{"formula": "amorphous phase of InGaZnO4 (270 K/ps quench)", "case": "O atom (bonded to 2 In, 1 Ga and 1 Zn; 3.52 Å from the defect) at an O vacancy (charge 0; the missing O was bonded to 2 In, 1 Ga and 1 Zn; nearest metals Zn at 1.8 Å, In at 1.9 Å, In at 2.7 Å, Ga at 3.3 Å and Ga at 3.5 Å)", "xc": "LAK on r²SCAN geometries", "remark": "such values missed their lab check; a learned potential made the glass; includes a lasting rearrangement of the glass", "quadrupole coupling C_Q of ¹⁷O [MHz]": -3.14}